Computed values

gas-phase DEA reaction e⁻ + CF → C⁻ + F by CCSD(T)//ωB97X-D3(BJ) (remark: not checked against measurements) → thermodynamic energy threshold E_thr at 0 K 4.36 eV
C2F6(g) + e⁻ → CF3⁻(g) + CF3(g), parent molecule: hexafluoroethane by PBE0-D3(BJ)//ωB97X-D3(BJ) (remark: not checked against measurements) → thermodynamic energy threshold E_thr at 0 K 2.40 eV
ionizing collision of an electron with a free SnFBr3 molecule producing SnBr3 + F⁺ + 2e by CCSD(T)//ωB97X-D3(BJ) (remark: not checked against measurements) → thermodynamic energy threshold E_thr at 0 K 21.95 eV
electron-attachment-induced cleavage of vapor-phase NHCl into neutral NH and the atomic chlorine anion by r²SCAN-D4//ωB97X-D3(BJ) (remark: not checked against measurements) → thermodynamic energy threshold E_thr at 0 K -0.80 eV
e + MoFCl4 → F + MoCl4+ + 2e (dissociative ionization, gas phase) by PBE0-D3(BJ)//ωB97X-D3(BJ) (remark: not checked against measurements) → thermodynamic energy threshold E_thr at 0 K 12.03 eV
gas-phase ion-pair formation e⁻ + Ti(NMe2)2 → Ti(NMe2)⁺ + NMe2⁻ + e⁻ by B2GP-PLYP-D3(BJ)//ωB97X-D3(BJ) (remark: not checked against measurements; an electronic state is unsure) → thermodynamic energy threshold E_thr at 0 K 9.04 eV
H-loss channel forming YCl2⁻ in DEA to gaseous YHCl2 by PBE0-D3(BJ)//ωB97X-D3(BJ) (remark: not checked against measurements) → thermodynamic energy threshold E_thr at 0 K 1.50 eV
gas-phase ion-pair formation e⁻ + Si(nPr)Cl2 → Si(nPr)Cl⁺ + Cl⁻ + e⁻ by r²SCAN-D4//ωB97X-D3(BJ) (remark: not checked against measurements) → thermodynamic energy threshold E_thr at 0 K 8.01 eV
electron-induced cleavage of a free ScCl2(SH) molecule into neutral ScCl2, the SH⁺ fragment ion and 2 outgoing electrons by ωB97M-V//ωB97X-D3(BJ) (remark: not checked against measurements) → thermodynamic energy threshold E_thr at 0 K 14.26 eV
the gas-phase ion-pair formation e⁻ + Zr(OH)4 → Zr(OH)3⁺ + OH⁻ + e⁻ by PBE0-D3(BJ)//ωB97X-D3(BJ) (remark: not checked against measurements) → thermodynamic energy threshold E_thr at 0 K 9.98 eV
e + SiH(SiH3)2 → H + Si(SiH3)2+ + 2e (dissociative ionization, gas phase) by ωB97M-V//ωB97X-D3(BJ) (remark: not checked against measurements) → thermodynamic energy threshold E_thr at 0 K 10.80 eV
dipolar dissociation (DD) channel e⁻ + SiF3(OH) → [OH]⁻ + [SiF3]⁺ + e⁻ (gas phase) by B2GP-PLYP-D3(BJ)//ωB97X-D3(BJ) (remark: not checked against measurements) → thermodynamic energy threshold E_thr at 0 K 13.25 eV
gas-phase dissociative ionization e⁻ + Nb(NMe2)5 → Nb(NMe2)4 + NMe2⁺ + 2 e⁻ by B2GP-PLYP-D3(BJ)//ωB97X-D3(BJ) (remark: not checked against measurements; a ground state's spin is unsure; the ion is taken intact, though it has a lower isomer) → thermodynamic energy threshold E_thr at 0 K 11.16 eV
gas-phase dissociative electron attachment e⁻ + ZrCp(NH2) → ZrCp⁻ + NH2 by r²SCAN-D4//ωB97X-D3(BJ) (remark: not checked against measurements) → thermodynamic energy threshold E_thr at 0 K 3.57 eV
electron-attachment-induced cleavage of vapor-phase GeCl(OH) into neutral Ge(OH) and the atomic chlorine anion by PBE0-D3(BJ)//ωB97X-D3(BJ) (remark: not checked against measurements) → thermodynamic energy threshold E_thr at 0 K 0.76 eV
e + NbF2Cl3 → F + NbFCl3+ + 2e (dissociative ionization, gas phase) by ωB97M-V//ωB97X-D3(BJ) (remark: not checked against measurements) → thermodynamic energy threshold E_thr at 0 K 12.67 eV
gas-phase DEA reaction e⁻ + LaH → La⁻ + H by ωB97M-V//ωB97X-D3(BJ) (remark: not checked against measurements; spin-contaminated; an atom's spin-orbit lowering may be too small) → thermodynamic energy threshold E_thr at 0 K 2.48 eV
gas-phase dissociative electron attachment e⁻ + nBuNH2 → NH2CH2CH2 + C2H5⁻, parent molecule: butylamine by PBE0-D3(BJ)//ωB97X-D3(BJ) (remark: not checked against measurements) → thermodynamic energy threshold E_thr at 0 K 3.98 eV
gas-phase dissociative ionization e⁻ + GaMe3(PH3) → GaMe2(PH3) + CH3⁺ + 2 e⁻ by r²SCAN-D4//ωB97X-D3(BJ) (remark: not checked against measurements) → thermodynamic energy threshold E_thr at 0 K 13.06 eV
gas-phase ion-pair formation e⁻ + TaF5(py) → TaF4(py)⁺ + F⁻ + e⁻, py: pyridine by ωB97M-V//ωB97X-D3(BJ) (remark: not checked against measurements) → thermodynamic energy threshold E_thr at 0 K 9.00 eV
the gas-phase dissociative ionization e⁻ + Ir(EtCp)(CO)2 → Ir(CO)2 + EtCp⁺ + 2 e⁻ by PBE0-D3(BJ)//ωB97X-D3(BJ) (remark: not checked against measurements; a ground state's spin is unsure) → thermodynamic energy threshold E_thr at 0 K 11.96 eV
gas-phase dissociative electron attachment e⁻ + GeMe3(SiCl3) → GeMe3⁻ + SiCl3 by r²SCAN-D4//ωB97X-D3(BJ) (remark: not checked against measurements) → thermodynamic energy threshold E_thr at 0 K 1.99 eV
the gas-phase dissociative electron attachment e⁻ + GaClBr → GaBr⁻ + Cl by B2GP-PLYP-D3(BJ)//ωB97X-D3(BJ) (remark: not checked against measurements) → thermodynamic energy threshold E_thr at 0 K 1.78 eV
gas-phase ion-pair formation e⁻ + TeHPh → TeH⁻ + Ph⁺ + e⁻ by CCSD(T)//ωB97X-D3(BJ) (remark: not checked against measurements) → thermodynamic energy threshold E_thr at 0 K 8.91 eV
ionizing collision of an electron with a free ReO3Br molecule producing ReO3 + Br⁺ + 2e by B2GP-PLYP-D3(BJ)//ωB97X-D3(BJ) (remark: not checked against measurements) → thermodynamic energy threshold E_thr at 0 K 15.50 eV
dipolar dissociation (DD) channel e⁻ + TiCl2(NH3) → Cl⁻ + [TiCl(NH3)]⁺ + e⁻ (gas phase) by r²SCAN-D4//ωB97X-D3(BJ) (remark: not checked against measurements) → thermodynamic energy threshold E_thr at 0 K 7.49 eV
dipolar dissociation (DD) channel e⁻ + CoOF → O⁻ + [CoF]⁺ + e⁻ (gas phase) by CCSD(T)//ωB97X-D3(BJ) (remark: not checked against measurements; some of this molecule's thresholds have a large triples correction) → thermodynamic energy threshold E_thr at 0 K 11.91 eV
electron-attachment-induced cleavage of vapor-phase IrO2Br2 into neutral IrO2Br and the atomic bromine anion by CCSD(T)//ωB97X-D3(BJ) (remark: not checked against measurements; some of this molecule's thresholds have a large triples correction) → thermodynamic energy threshold E_thr at 0 K -2.56 eV
the gas-phase dissociative ionization e⁻ + TiCl3(OH) → TiCl3⁺ + OH + 2 e⁻ by PBE0-D3(BJ)//ωB97X-D3(BJ) (remark: not checked against measurements) → thermodynamic energy threshold E_thr at 0 K 13.23 eV
gas-phase dissociative ionization e⁻ + ZnEt(OSiMe3) → ZnEt⁺ + OSiMe3 + 2 e⁻ by PBE0-D3(BJ)//ωB97X-D3(BJ) (remark: not checked against measurements) → thermodynamic energy threshold E_thr at 0 K 11.34 eV
electron-induced cleavage of a free MnH(CO)4 molecule into neutral MnH(CO)3, the CO⁺ fragment ion and 2 outgoing electrons by B2GP-PLYP-D3(BJ)//ωB97X-D3(BJ) (remark: not checked against measurements; the double hybrid and the other functionals disagree; a ground state's spin is unsure; spin-contaminated) → thermodynamic energy threshold E_thr at 0 K 16.56 eV
e + NbO(NH2)3 → O + Nb(NH2)3+ + 2e (dissociative ionization, gas phase) by r²SCAN-D4//ωB97X-D3(BJ) (remark: not checked against measurements; a structure keeps a stray imaginary mode) → thermodynamic energy threshold E_thr at 0 K 13.67 eV